DFT results

DFT-HSE06 gives La₆BiSbO₆ (Cm) a ΔE_f of -3.0 eV atom⁻¹.
DFT-HSE06 predicts that Pb₅SnS₃Te₃ (P3m1) (-2.4% uniaxial strain along [0001]) has a volume per atom of 30 Å³ per atom.
DFT-PBEsol predicts that ordered Cd₀.₂₅Zn₀.₇₅Se (I-42m) has a volume per atom of 24 Å³ per atom.
DFT-PBEsol predicts that Nb₄VB₆ (Cmmm) has a ΔE_f of -0.8 eV atom⁻¹.
HISS gives Ba₂YAuO₆ (Fm-3m) a calculated band-gap energy of 4.3 eV.
DFT-HSE06 gives Zr3Co3Zn2Hg (Amm2) (Pm order with 50% unlike pairs) (remark: doubtful: it includes the strain energy of another functional's geometry) a ΔE_f of -0.3 eV atom⁻¹.
DFT-r2SCAN predicts that TiMoTaO₆ (P-31c) (+3% uniaxial strain along [11-20], other dimensions held) has a maximum local spin moment of 2.448 μ_B, a strain-induced change in total energy of 11.49 meV per atom and a stress along the uniaxial loading direction (positive for tension) of 11.18 GPa.
DFT-HSE06 predicts that IrAu5 (C2/m) has a volume per atom of 17 Å³ per atom.
r²SCAN+D3(BJ)-ATM predicts that C₉H₄Cl₃IO (P-1) has a hole effective mass (harmonic mean over directions) of 2.484 m0.
HSE06+D3 predicts that FeNb₂S₆ (Cm) (-1.6% uniaxial strain along [010]) (remark: doubtful: two programs disagree under rVV10) has a hole effective mass (harmonic mean over directions) of 1.964 m0.
DFT (LDA) gives rock salt rubidium fluoride (remark: doubtful) a hole effective mass (harmonic mean over directions) of 2.196 m0.
DFT-r2SCAN gives Y₂CoPt₃Si₄ (P-4m2) a ΔE_f of -1.1 eV atom⁻¹.
DFT-r2SCAN gives Bi₃O₄Cl (P4/mmm) a G_H of 32.78 GPa, a Hill-averaged Young's modulus of 85.36 GPa, a C11 of 155.4 GPa, a C12 of 86.93 GPa and a C13 of 32.71 GPa.
r²SCAN+D3(BJ) gives C₂N₂Se (Cmce) a calculated minimum direct band gap of 3.967 eV.
TASK predicts that C₆H₆S₆ (P2₁/c) (at 1.5 GPa) has a calculated band-gap energy of 3.0 eV.
HSE12s predicts that LaPdZn (Pnma) (-2% uniaxial strain along [001]) has a D(E) averaged from about 0.4 eV below to about 0.4 eV above E_F of 0.565 states/eV per atom.
DFT (LDA) gives NbVO5 (P4/nmm) (on the lattice of NbPO5) a calculated minimum direct band gap of 1.698 eV.
r²SCAN+D3(BJ) gives C₂CuN₂Se₂ (P2₁/c) (on the lattice of C2HgN2Se2) a mean distance to the closest neighbouring atom of 1.520 Å and a Cu-site bond length averaged over the 4 nearest neighbours of 2.542 Å.
revPBE0 predicts that pyrochlore Lu₂Pt₂O₇ has an onset of the high-absorption region (α ≥ 10/μm) of 5.212 eV, an optical reflectivity at a wavelength of 589 nm of 16.14 %, a refractive index at 589 nm of 2.343, a k (589 nm) of 0.000, a refractive index at 193 nm of 2.714 and a k (193 nm) of 1.677.
DFT-HSE06 gives half-Heusler TiNiGe (F-43m) a calculated band-gap energy of 0.9 eV.
LAK gives Rb₂GeBr₂I₂ (I4/mmm) (-1% biaxial strain in the (001) plane) a volume per atom of 40 Å³ per atom.
DFT-HSE06 gives Cs2SnF4I2 (I4/mmm) (remark: doubtful) a hole effective mass (harmonic mean over directions) of 1.665 m0.
PET-OMAD-S (machine-learned potential) gives TiTa₂W₄ (C2/m) a G_H of 71.81 GPa, a Hill-averaged Young's modulus of 194.2 GPa, a Poisson's ratio ν_H in the Hill approximation of 0.352, a polycrystalline longitudinal sound velocity of 4.333 km/s, a polycrystalline transverse sound velocity of 2.072 km/s and an elastic-constant Debye temperature T_D of 273.9 K.
DFT-HSE06 gives orthorhombic ZnSiN2 (Pna21) a calculated minimum direct band gap of 5.186 eV.